Computed values

Task: estimate the ωB97X-D3(BJ) result for the gas-phase reaction HfI4 + C6H5OH → Hf(OC6H5)I3 + HI (second reactant: a molecular model of a phenolic hydroxyl; surface modeled: an oxidised carbon mask, or a resist).
Answer: Hf-I distance (reacting bond in the first reactant) 2.64 Å, Hf-I Mayer bond order (reacting bond in the first reactant) 1.26, Hirshfeld charge on the Hf in the first reactant 0.39 e, H-O distance (reacting bond in the second reactant) 0.96 Å and H-O Mayer bond order (reacting bond in the second reactant) 0.96

Task: estimate the ωB97X-D3(BJ) result for the transition state of the gas-phase ligand metathesis of HfI4 with Al(CH3)3 yielding Hf(CH3)I3 and Al(CH3)2I (singlet path, step 2 of 2).
Answer: Hf-I distance (bond that the reaction breaks) 3.04 Å, Hf-I Mayer bond order (bond that the reaction breaks) 0.43, Al-C distance (bond that the reaction breaks) 3.33 Å, Al-C Mayer bond order (bond that the reaction breaks) 0.06, Hf-C distance (bond that the reaction forms) 2.21 Å and Hf-C Mayer bond order (bond that the reaction forms) 1.09

Task: estimate the ωB97X-D3(BJ) result for the gas-phase reaction HfI4 + cyclo[OSiH2OSiH2OSiH2OSiH2] → Hf(OSiH2OSiH2OSiH2OSiH2I)I3 (second reactant: a molecular model of a siloxane ring of four Si; surface modeled: silica) (remark: the new group bends back onto the metal, which a surface may not allow; the bond is only partly broken in the product).
Answer: Hf-I distance (broken bond, in the product) 3.11 Å, Hf-I Mayer bond order (broken bond, in the product) 0.32, Hf-O distance (new bond in the product) 1.94 Å, Hf-O Mayer bond order (new bond in the product) 1.05, Si-I distance (new bond in the product) 2.42 Å and Si-I Mayer bond order (new bond in the product) 1.09

Task: estimate the ωB97X-D3(BJ) result for gaseous HfI3 (name: hafnium triiodide).
Answer: Hf-I distance (center to ligand) 2.650 Å and I-Hf-I angle 120 degrees

Task: estimate the PBE0-D3(BJ) result for gaseous HfI(OMe)3.
Answer: Hf-I distance (centre to ligand) 2.751 Å, Hf-O distance (centre to ligand) 1.894 Å, intrinsic atomic orbital charge on the central Hf 1.42 e and Bader charge on the central Hf 2.56 e

Q: What does ωB97X-D3(BJ) give for the pre-reaction complex in the gas-phase reaction of HfI4 with Si(OH)2(OSiH3)2 to give Hf(OSi(OH)(OSiH3)2)I3 and HI (singlet; second reactant: a molecular model of a geminal silanol; surface modeled: silica)?
A: The Hf-I distance (bond that the reaction breaks) is 2.77 Å, the Hf-I Mayer bond order (bond that the reaction breaks) is 1.05, the H-O distance (bond that the reaction breaks) is 0.97 Å, the H-O Mayer bond order (bond that the reaction breaks) is 0.89, the Hf-O distance (bond that the reaction forms) is 2.33 Å and the Hf-O Mayer bond order (bond that the reaction forms) is 0.35.

Q: What does ωB97X-D3(BJ) give for the transition state for the gas-phase silylation reaction HfI4 + SiH4 → Hf(SiH3)I3 + HI (singlet path)?
A: The Hf-I distance (breaking bond) is 3.02 Å, the Hf-I Mayer bond order (breaking bond) is 0.46, the H-Si distance (breaking bond) is 2.22 Å, the H-Si Mayer bond order (breaking bond) is 0.10, the Hf-Si distance (forming bond) is 2.74 Å and the Hf-Si Mayer bond order (forming bond) is 0.90.

Task: estimate the ωB97X-D3(BJ) result for the gas-phase reaction HfI4 + SiH(OSiH3)3 → Hf(Si(OSiH3)3)I3 + HI (second reactant: a molecular model of a hydride; surface modeled: silica).
Answer: Hf-I distance (reacting bond in the first reactant) 2.64 Å, Hf-I Mayer bond order (reacting bond in the first reactant) 1.26, Hirshfeld charge on the Hf in the first reactant 0.39 e, H-Si distance (reacting bond in the second reactant) 1.47 Å and H-Si Mayer bond order (reacting bond in the second reactant) 0.97

Q: What does ωB97X-D3(BJ) give for the transition state of the gas-phase reaction HfI4 + Si(NH2)3 → HfI3 + SiI(NH2)3 (doublet path; second reactant: a molecular model of a K centre, which is a threefold Si with an unpaired electron; surface modeled: silicon nitride) (remark: another of the model's groups binds in the highest saddle, which may lie too low)?
A: The Hf-I distance (breaking bond) is 2.93 Å, the Hf-I Mayer bond order (breaking bond) is 0.51, the Si-I distance (forming bond) is 2.52 Å and the Si-I Mayer bond order (forming bond) is 0.86.

Q: What does ωB97X-D3(BJ) give for an intermediate of the gas-phase reaction HfI4 + HOSiH2OSiH2OH → Hf(OSiH2OSiH2OH)I3 + HI (singlet, whose only reacting bonds are the old Hf-I and the old H-O and the new Hf-O and the new H-O; path: proton relay through the neighboring OH; second reactant: a molecular model of a pair of neighbouring silanols; surface modeled: silica)?
A: The Hf-I distance (bond that the reaction breaks) is 2.90 Å, the Hf-I Mayer bond order (bond that the reaction breaks) is 0.67, the H-O distance (shorter bond that the reaction breaks) is 1.05 Å, the H-O Mayer bond order (shorter bond that the reaction breaks) is 0.71, the H-O distance (longer bond that the reaction breaks) is 3.98 Å and the H-O Mayer bond order (longer bond that the reaction breaks) is 0.00.

Q: What does ωB97X-D3(BJ) give for the saddle point of the gas-phase HfI4 + c-(OSiH2OSiH2OSiH2) → Hf(OSiH2OSiH2OSiH2I)I3 reaction (singlet path; second reactant: a molecular model of a siloxane ring of three Si; surface modeled: silica)?
A: The Hf-I distance (breaking bond) is 2.79 Å, the Hf-I Mayer bond order (breaking bond) is 0.69, the Si-O distance (breaking bond) is 1.94 Å, the Si-O Mayer bond order (breaking bond) is 0.57, the Hf-O distance (forming bond) is 2.12 Å and the Hf-O Mayer bond order (forming bond) is 0.55.

Q: What does ωB97X-D3(BJ) give for the gas-phase reaction HfI4 + B(OH)(OSiH3)2 → Hf(OB(OSiH3)2)I3 + HI (second reactant: a molecular model of boron's hydroxyl; surface modeled: silica)?
A: The Hf-I distance (reacting bond in the first reactant) is 2.64 Å, the Hf-I Mayer bond order (reacting bond in the first reactant) is 1.26, the Hirshfeld charge on the Hf in the first reactant is 0.39 e, the H-O distance (reacting bond in the second reactant) is 0.96 Å and the H-O Mayer bond order (reacting bond in the second reactant) is 0.91.